Calculated properties

According to r2SCAN, the (001) facet of triclinic CdSnGeSbP in P1 has a surface energy γ of 0.53 J m⁻².
At the r2SCAN level, the (110) facet of monoclinic CuP2O6 in C2/c shows a surface energy γ of 0.48 J m⁻².